DFT-r2SCAN predicts that Ga on Al's site in MgAl2O4 spinel in Fd-3m has a d_min(Ga–O), q = -2 of 2.24 Å and an off-centre displacement of the Ga atom at charge -2 of 0.33 Å.

DFT-r2SCAN gives Ga at the Ti position (Ga_Ti) in rutile TiO2 a d_min(Ga–O), q = +1 of 1.85 Å, an off-centre displacement of the Ga atom at charge +1 of 0.26 Å, a d_min(Ga–O), q = 0 of 1.96 Å, an off-centre displacement of the Ga atom at charge 0 of 0.03 Å, a d_min(Ga–O), q = -1 of 1.97 Å and an off-centre displacement of the Ga atom at charge -1 of 0.00 Å.

DD-RSH-CAM gives Ga at the Ta position (Ga_Ta) in ferroelectric LiTaO3 a d_min(Ga–O), q = -2 of 1.93 Å and an off-centre displacement of the Ga atom at charge -2 of 0.01 Å.

DFT-HSE06 gives Ga at the Hf position (Ga_Hf) in ordered Hf0.5Zr0.5O2 in Cmmm (remark: this charge state isn't settled) a d_min(Ga–O), q = -3 of 2.28 Å and an off-centre displacement of the Ga atom at charge -3 of 0.00 Å.